Calculated properties

With r2SCAN meta-GGA, we obtain for orthorhombic Ag2SnGeS4 in Pmn2_1, #31 a Fröhlich-model mass m* of valence-band holes of 0.71 mₑ and a m_e* (Fröhlich model) of 0.72 mₑ. With r2SCAN meta-GGA, we obtain for trigonal Ca2MgS3 in P-3m1, #164 (T = 300 K) an a-axis lattice thermal conductivity of a single 100 nm grain of 6.6 W m-1 K-1, a κ_L along b in a single 100 nm grain of 6.6 W m-1 K-1 and a c-axis κ_ph within one 100 nm crystallite of 7.2 W m-1 K-1.